Simulation summary

crystal & symmetry & theory & NN Ge–S separation [Å] & NN Sc–S separation [Å] & NN Rb–S separation [Å] \\
\hline
monoclinic GeRbS₄Sc & P2₁/m & r²SCAN+rVV10 & 2.17 & 2.55 & 3.13 \\